Relaxed structures from a DFT study of C on As's site at the B core of the 30° Shockley partial in BAs (F-43m)

They can include metastable forms and reference structures, such as a clean host or a free molecule. Learned potentials proposed many of the starting structures, and made any amorphous part.

The defect in the dipole's cell (As287B288C), relaxed in r2SCAN:
576
Lattice="18.0959 -16.6167 0.8433 17.1672 16.6167 -0.6945 0 0 13.5337" pbc="T T T"
As 10.55 7.962 -0.265
B 12.527 8.641 -0.169
B 24.259 8.635 -0.212
B 14.581 3.107 -0.055
As 14.528 5.18 -0.113
As 20.402 5.173 -0.09
B 16.485 5.865 -0.091
B 22.341 5.87 -0.134
As 16.464 7.938 -0.106
As 22.319 7.932 -0.148
B 18.421 8.623 -0.101
As 12.542 10.726 -0.149
As 18.424 10.695 -0.079
B 14.52 11.4 -0.089
B 20.377 11.38 -0.098
As 18.515 2.411 -0.015
B 20.452 3.105 -0.039
As 14.566 13.476 -0.021
As 20.401 13.453 -0.043
B 16.542 14.167 0.003
As 16.669 -0.351 0.091
As 22.627 -0.342 0.111
B 12.801 0.335 0.079
B 18.601 0.339 0.074
B 22.649 -2.404 0.232
As 10.907 -0.384 0.153
B 10.94 -2.47 0.257
B 24.67 0.274 0.317
As 24.712 -5.831 0.384
B 9.052 -5.303 0.401
As 9.053 -3.282 0.396
As 26.658 -2.926 0.443
As 7.09 -5.939 0.497
B 26.663 -5.07 0.493
B 5.175 -2.474 0.606
As 5.224 -0.371 0.74
B 28.702 -2.37 0.758
B 3.34 0.354 0.825
As 34.765 -0.355 0.969
B 32.844 0.35 1.015
As 3.544 2.438 1.007
As 28.764 -0.301 1.127
B 5.55 3.116 1.082
As 5.594 5.197 1.157
B 29.081 3.145 1.295
As 29.122 5.207 1.323
B 7.579 5.864 1.32
B 25.252 5.909 1.443
B 9.563 8.679 1.389
As 9.648 2.369 1.5
As 27.137 2.451 1.481
As 11.563 5.177 1.496
As 23.323 5.188 1.543
As 13.515 7.949 1.539
As 25.239 7.956 1.45
B 11.608 3.096 1.566
B 23.37 3.128 1.59
As 17.472 5.174 1.611
B 13.529 5.869 1.558
B 19.42 5.861 1.6
As 19.397 7.93 1.587
B 15.482 8.631 1.581
B 21.345 8.616 1.557
As 15.492 10.708 1.605
As 21.342 10.68 1.574
B 17.456 11.393 1.622
As 8.094 -0.562 1.747
B 21.536 0.337 1.736
As 15.578 2.414 1.664
As 21.444 2.413 1.651
B 17.524 3.103 1.663
As 17.495 13.468 1.684
B 19.454 14.162 1.675
B 17.745 -13.473 1.843
As 13.751 -0.359 1.806
As 19.605 -0.35 1.767
C 25.382 -0.279 1.801
B 9.904 0.316 1.811
B 15.683 0.342 1.774
As 15.785 -14.175 1.854
As 17.796 -11.399 1.907
B 19.761 -10.705 1.924
B 15.861 -7.949 1.946
As 15.849 -5.879 1.935
B 17.797 -5.185 1.925
As 17.754 -3.113 1.876
B 13.84 -2.432 1.888
B 19.698 -2.421 1.873
B 25.559 -1.972 1.935
B 13.901 -10.713 1.957
As 13.914 -8.645 1.977
As 19.784 -8.626 1.951
B 21.752 -7.93 1.994
As 21.754 -5.842 1.976
B 11.946 -5.211 1.991
B 23.725 -5.119 2.037
As 11.914 -3.143 1.951
As 23.693 -3.015 1.956
As 25.694 -8.649 2.14
B 10.023 -7.983 2.078
As 10.015 -5.933 2.085
B 8.069 -2.569 2.079
As 27.669 -5.83 2.207
B 6.118 -5.256 2.213
As 6.128 -3.202 2.249
B 26.842 0.433 2.166
B 29.659 -5.183 2.372
As 29.694 -3.103 2.444
B 6.345 0.319 2.409
B 31.697 -2.439 2.517
As 2.38 -0.36 2.499
B 0.46 0.35 2.546
As 31.861 -0.352 2.679
B 29.965 0.349 2.745
As 6.554 2.389 2.767
As 30.064 2.443 2.924
B 28.165 5.914 3.033
B 24.506 0.254 3.143
B 8.577 3.034 3.094
B 26.206 3.276 3.124
As 8.577 5.145 3.057
As 26.209 5.277 3.127
As 10.55 7.964 3.116
As 24.349 2.402 3.246
B 10.553 5.862 3.151
B 22.348 5.867 3.246
As 22.323 7.93 3.237
B 12.526 8.644 3.215
B 24.267 8.623 3.171
As 12.538 10.731 3.235
As 12.621 2.405 3.307
B 14.576 3.104 3.331
B 20.459 3.102 3.337
As 14.525 5.178 3.271
As 20.407 5.172 3.291
B 16.483 5.864 3.293
As 16.464 7.938 3.277
B 18.421 8.624 3.282
As 18.427 10.697 3.303
B 14.516 11.403 3.298
B 20.382 11.383 3.284
As 20.415 13.457 3.337
As 22.539 -0.339 3.423
B 18.621 0.34 3.45
As 18.521 2.412 3.366
As 14.558 13.48 3.367
B 16.532 14.168 3.391
As 18.698 -14.175 3.524
B 20.675 -13.474 3.548
As 16.686 -0.35 3.472
B 12.743 0.335 3.484
B 14.835 -13.47 3.569
As 14.873 -11.401 3.628
As 20.732 -11.399 3.617
B 16.825 -10.708 3.608
As 16.841 -8.636 3.633
B 18.796 -7.944 3.638
As 18.787 -5.871 3.625
B 14.869 -5.19 3.627
B 20.741 -5.179 3.647
As 14.829 -3.121 3.582
As 20.7 -3.108 3.59
B 10.927 -2.458 3.645
B 16.765 -2.423 3.556
B 22.642 -2.401 3.605
As 10.81 -0.391 3.558
B 22.709 -10.715 3.679
As 11.003 -8.657 3.744
As 22.736 -8.628 3.7
B 12.942 -7.954 3.68
As 12.931 -5.891 3.671
B 24.709 -7.934 3.795
As 24.719 -5.83 3.758
B 9.028 -5.24 3.79
B 26.685 -5.09 3.839
As 9.015 -3.172 3.789
As 26.697 -2.959 3.765
As 7.089 -5.936 3.882
B 5.204 -2.478 3.987
B 27.153 0.522 3.981
B 28.728 -2.384 4.135
As 5.34 -0.39 4.098
B 3.411 0.344 4.179
As 34.733 -0.354 4.37
As 28.946 -0.315 4.393
B 32.803 0.352 4.417
As 3.557 2.431 4.381
B 5.556 3.11 4.454
As 5.598 5.194 4.535
B 29.118 3.178 4.64
As 27.195 2.486 4.703
As 29.137 5.226 4.695
B 7.582 5.863 4.7
B 9.563 8.679 4.771
As 9.622 2.359 4.89
As 11.557 5.171 4.88
As 23.33 5.168 4.923
B 13.527 5.865 4.942
B 25.255 5.904 4.851
As 13.514 7.946 4.921
As 25.24 7.953 4.852
B 21.344 8.614 4.939
As 25.498 -0.313 4.989
As 15.583 2.414 5.045
As 21.445 2.412 5.036
B 11.596 3.087 4.951
B 17.527 3.103 5.044
B 23.376 3.09 4.956
As 17.474 5.174 4.993
B 19.422 5.86 4.982
As 19.397 7.928 4.969
B 15.482 8.629 4.964
As 15.494 10.705 4.986
As 21.338 10.677 4.96
B 17.458 11.391 5.004
B 15.694 0.342 5.144
B 21.56 0.344 5.119
As 17.5 13.467 5.062
B 19.46 14.161 5.052
As 15.774 -14.175 5.243
B 17.737 -13.474 5.231
As 13.769 -0.358 5.171
As 19.618 -0.35 5.156
B 9.798 0.303 5.249
As 17.791 -11.401 5.291
B 13.911 -10.701 5.336
B 19.756 -10.708 5.309
As 19.779 -8.632 5.334
B 15.865 -7.945 5.33
As 15.851 -5.876 5.32
B 17.799 -5.183 5.308
As 11.918 -3.144 5.327
As 17.755 -3.111 5.261
As 23.687 -3.079 5.34
B 13.844 -2.432 5.266
B 19.701 -2.421 5.258
As 13.919 -8.638 5.359
B 10.023 -7.987 5.45
B 21.745 -7.942 5.377
As 10.017 -5.937 5.449
As 21.743 -5.863 5.357
B 11.948 -5.213 5.369
B 23.708 -5.16 5.417
B 25.658 -2.349 5.392
As 25.694 -8.65 5.52
B 8.043 -2.563 5.546
As 27.669 -5.829 5.586
B 6.113 -5.262 5.6
As 6.115 -3.211 5.649
B 29.655 -5.179 5.762
As 29.691 -3.094 5.84
B 6.232 0.337 5.85
B 31.686 -2.432 5.913
As 8.034 -0.558 5.911
As 2.408 -0.36 5.857
B 0.487 0.351 5.907
As 31.789 -0.34 6.098
B 29.832 0.384 6.181
As 6.527 2.401 6.162
As 30.021 2.462 6.316
As 8.572 5.147 6.443
B 28.173 5.903 6.417
B 8.566 3.039 6.481
B 26.271 3.101 6.506
As 26.242 5.187 6.507
B 10.551 5.861 6.534
As 10.551 7.961 6.498
B 22.347 5.857 6.625
As 22.323 7.924 6.616
B 12.527 8.64 6.596
B 24.26 8.631 6.554
As 12.543 10.725 6.615
B 24.511 0.366 6.734
As 12.631 2.407 6.687
As 18.519 2.41 6.749
As 24.352 2.423 6.655
B 14.582 3.107 6.713
B 20.457 3.101 6.721
As 14.528 5.18 6.654
As 20.405 5.17 6.674
B 16.486 5.865 6.676
As 16.465 7.938 6.661
B 18.421 8.622 6.666
As 18.424 10.695 6.688
B 14.521 11.4 6.677
B 20.377 11.379 6.669
As 14.57 13.476 6.745
As 20.401 13.453 6.723
As 22.565 -0.341 6.826
B 12.803 0.336 6.847
B 18.616 0.339 6.833
B 16.544 14.168 6.769
As 18.707 -14.175 6.902
B 20.682 -13.477 6.925
B 16.762 -2.423 6.94
As 10.908 -0.384 6.921
As 16.678 -0.351 6.856
B 14.816 -13.473 6.958
As 14.868 -11.401 7.013
As 20.734 -11.403 6.997
B 16.822 -10.709 6.993
As 16.84 -8.636 7.017
B 18.796 -7.945 7.021
As 18.788 -5.871 7.009
B 14.866 -5.19 7.011
B 20.745 -5.181 7.03
As 14.825 -3.119 6.966
As 20.707 -3.107 6.971
B 10.94 -2.47 7.024
B 22.663 -2.41 6.991
B 22.711 -10.722 7.06
As 10.998 -8.656 7.128
As 22.733 -8.637 7.083
B 12.941 -7.956 7.064
As 12.926 -5.891 7.056
As 24.711 -5.848 7.146
B 24.706 -7.946 7.18
B 9.052 -5.304 7.167
B 26.683 -5.125 7.241
As 9.053 -3.283 7.163
As 26.686 -3.017 7.191
As 7.09 -5.941 7.263
B 5.174 -2.474 7.372
B 28.706 -2.375 7.537
As 5.223 -0.371 7.505
B 3.338 0.353 7.59
As 34.767 -0.354 7.73
B 32.849 0.353 7.775
As 3.542 2.437 7.773
B 5.549 3.115 7.849
As 28.848 -0.297 7.916
As 5.593 5.195 7.924
B 29.111 3.181 8.062
As 29.137 5.229 8.091
B 7.579 5.861 8.088
B 25.256 5.904 8.21
As 25.241 7.953 8.217
B 9.565 8.668 8.158
As 9.648 2.369 8.267
As 27.179 2.512 8.257
B 11.608 3.097 8.333
As 11.562 5.179 8.264
As 23.327 5.181 8.311
B 13.529 5.869 8.325
As 13.515 7.949 8.306
B 15.482 8.631 8.348
B 21.348 8.61 8.323
As 21.343 10.676 8.341
As 15.582 2.413 8.431
As 21.444 2.414 8.419
B 17.529 3.101 8.43
B 23.37 3.114 8.358
As 17.475 5.172 8.378
B 19.424 5.858 8.367
As 19.399 7.927 8.353
As 15.492 10.707 8.372
B 17.456 11.393 8.389
B 19.455 14.162 8.441
As 8.093 -0.562 8.514
As 19.615 -0.35 8.537
As 25.399 -0.301 8.544
B 15.691 0.342 8.541
B 21.549 0.344 8.509
As 17.496 13.468 8.451
As 15.786 -14.173 8.619
B 17.744 -13.474 8.609
As 17.757 -3.112 8.643
B 19.704 -2.421 8.641
As 13.756 -0.359 8.573
B 9.904 0.316 8.578
As 17.795 -11.401 8.673
B 13.912 -10.7 8.725
B 19.758 -10.711 8.691
As 13.919 -8.637 8.744
As 19.779 -8.635 8.717
B 15.865 -7.945 8.713
As 15.852 -5.876 8.702
As 21.739 -5.868 8.743
B 17.799 -5.183 8.691
As 11.915 -3.143 8.718
As 23.671 -3.091 8.736
B 13.841 -2.431 8.655
B 10.024 -7.984 8.845
B 21.743 -7.947 8.76
B 11.946 -5.211 8.758
B 23.702 -5.17 8.805
B 8.069 -2.57 8.845
B 25.626 -2.36 8.796
As 25.694 -8.655 8.907
As 10.016 -5.934 8.852
As 27.676 -5.85 8.976
B 6.118 -5.257 8.979
As 6.128 -3.203 9.015
B 27.168 0.562 8.954
B 29.663 -5.191 9.14
As 29.705 -3.111 9.213
B 6.344 0.319 9.176
B 31.708 -2.441 9.287
As 2.38 -0.36 9.265
B 0.46 0.351 9.312
As 31.902 -0.355 9.454
B 30.025 0.348 9.535
As 6.553 2.389 9.534
As 30.078 2.45 9.695
As 8.576 5.145 9.826
B 28.169 5.918 9.804
B 8.576 3.034 9.861
B 26.212 3.279 9.912
As 26.209 5.283 9.902
B 10.552 5.863 9.921
As 10.549 7.966 9.889
B 24.268 8.622 9.938
As 14.526 5.178 10.038
B 22.353 5.857 10.02
As 16.465 7.938 10.044
As 22.325 7.924 10.005
B 12.526 8.642 9.983
B 18.422 8.623 10.048
As 12.539 10.726 10.005
B 20.383 11.382 10.05
As 12.621 2.406 10.074
As 18.525 2.411 10.136
As 24.334 2.446 10.064
B 14.577 3.104 10.098
B 20.464 3.1 10.112
As 20.409 5.169 10.061
B 16.484 5.864 10.059
As 18.427 10.696 10.07
B 14.517 11.401 10.066
As 14.562 13.477 10.137
As 20.415 13.457 10.103
As 16.694 -0.35 10.242
As 22.499 -0.337 10.25
B 12.744 0.335 10.25
B 18.634 0.34 10.226
B 24.388 0.365 10.22
B 16.536 14.167 10.159
As 18.697 -14.175 10.291
B 14.844 -13.466 10.339
B 20.674 -13.475 10.315
As 14.83 -3.119 10.348
B 16.767 -2.422 10.323
As 10.811 -0.391 10.324
As 14.878 -11.397 10.396
As 20.731 -11.401 10.384
B 16.828 -10.706 10.376
B 22.708 -10.719 10.447
As 16.842 -8.634 10.401
B 12.944 -7.952 10.448
B 18.797 -7.944 10.405
As 12.932 -5.89 10.439
As 18.786 -5.872 10.393
B 14.871 -5.189 10.394
B 20.741 -5.182 10.415
As 20.701 -3.11 10.36
B 10.927 -2.458 10.411
B 22.651 -2.407 10.387
As 11.004 -8.654 10.513
As 22.732 -8.634 10.469
As 24.713 -5.847 10.532
B 24.706 -7.944 10.565
As 7.089 -5.936 10.648
B 9.028 -5.24 10.557
B 26.689 -5.128 10.62
As 9.014 -3.172 10.556
As 26.701 -3.025 10.566
B 5.204 -2.478 10.753
B 27.232 0.553 10.783
B 28.736 -2.393 10.896
As 5.339 -0.39 10.865
B 3.41 0.344 10.947
As 34.745 -0.355 11.143
As 3.556 2.431 11.148
As 28.995 -0.323 11.176
B 32.821 0.35 11.195
B 5.556 3.11 11.222
As 5.598 5.194 11.303
B 29.132 3.186 11.415
As 27.212 2.507 11.494
As 29.144 5.232 11.466
B 7.581 5.863 11.47
As 11.557 5.171 11.648
B 25.252 5.91 11.625
As 25.239 7.957 11.62
B 9.559 8.685 11.55
As 9.622 2.359 11.657
B 11.596 3.087 11.718
As 23.329 5.172 11.715
B 13.527 5.865 11.709
B 19.421 5.86 11.749
As 13.514 7.945 11.689
As 19.397 7.929 11.736
B 15.482 8.628 11.731
B 21.343 8.615 11.706
As 21.338 10.677 11.726
As 15.582 2.414 11.811
As 21.446 2.411 11.819
B 17.527 3.103 11.812
B 23.376 3.092 11.776
As 17.474 5.174 11.76
As 15.494 10.704 11.754
B 17.459 11.391 11.771
As 17.501 13.466 11.831
B 19.461 14.161 11.82
As 13.768 -0.358 11.936
As 25.56 -0.276 11.885
B 15.693 0.342 11.91
B 21.561 0.344 11.942
As 15.779 -14.175 12.013
B 17.74 -13.473 12
As 17.754 -3.111 12.028
B 13.843 -2.432 12.032
B 19.699 -2.421 12.03
As 19.619 -0.349 11.951
B 9.798 0.303 12.015
As 17.793 -11.4 12.06
B 13.916 -10.697 12.105
B 19.757 -10.708 12.077
As 13.921 -8.636 12.128
As 19.779 -8.631 12.102
B 15.866 -7.943 12.098
B 21.745 -7.941 12.145
As 15.852 -5.875 12.088
As 21.743 -5.86 12.127
B 11.948 -5.212 12.136
B 17.799 -5.183 12.077
As 11.918 -3.144 12.094
As 23.687 -3.072 12.119
B 10.023 -7.985 12.218
As 10.017 -5.936 12.216
B 23.709 -5.156 12.187
B 25.66 -2.339 12.156
As 25.693 -8.649 12.293
B 8.043 -2.562 12.313
As 27.663 -5.818 12.376
B 6.113 -5.261 12.367
As 6.115 -3.211 12.415
B 29.655 -5.182 12.529
As 29.689 -3.102 12.61
As 2.41 -0.361 12.627
B 6.232 0.337 12.617
B 31.687 -2.435 12.679
As 8.034 -0.558 12.677
B 0.491 0.351 12.68
As 31.798 -0.345 12.873
As 6.527 2.401 12.929
B 29.84 0.365 12.966
As 30.022 2.448 13.088
B 8.566 3.039 13.249
As 8.572 5.147 13.211
B 28.17 5.903 13.185
B 26.265 3.116 13.287
As 26.239 5.192 13.277
B 10.551 5.861 13.303
As 12.63 2.407 13.453
As 24.374 2.378 13.477
As 18.709 -14.175 13.671
B 14.815 -13.477 13.728
B 20.683 -13.476 13.694
As 14.823 -3.12 13.733
As 20.702 -3.104 13.738
B 16.759 -2.423 13.707
As 14.867 -11.404 13.782
As 20.736 -11.4 13.765
B 16.822 -10.71 13.761
B 22.712 -10.718 13.829
As 16.84 -8.637 13.785
B 12.94 -7.956 13.831
B 18.796 -7.944 13.789
As 12.925 -5.891 13.823
As 18.789 -5.87 13.777
B 14.865 -5.19 13.778
B 20.744 -5.176 13.798
As 10.998 -8.657 13.896
As 22.736 -8.63 13.852
B 24.707 -7.935 13.95
